Computed values

We ran DD-r2SCANH with spin-orbit coupling on ScLu2Ba4HO7I2 in I4mm and found that its excess of the least direct gap over the band gap by DD-r2SCANH is 0.21 eV. We ran DD-r2SCANH with spin-orbit coupling on chalcopyrite CuBSe2 and found that its excess of the least direct gap over the band gap by DD-r2SCANH is 0.00 eV. We ran DD-r2SCANH with spin-orbit coupling on In2HgS4 in Fd-3m and found that its excess of the least direct gap over the band gap by DD-r2SCANH is 0.23 eV. When ZnSiTeO6 in P42nm is calculated with DD-r2SCANH with spin-orbit coupling, the excess of the least direct gap over the band gap by DD-r2SCANH is 0.00 eV.